First-principles data

[rev-vdW-DF2//r2SCAN+rVV10] H₂O₂ on an a-Al₂O₃ slab with a surface density of 7.2 F per nm², coverage 0.90 × 10¹⁴ cm⁻², molecular state (remark: not checked against measurements; one small patch, and a learned potential made the glass; the surface is metastable, as it has a lower form; a bond of the surface opens): E_ads (negative for stable adsorption) = -1.21 eV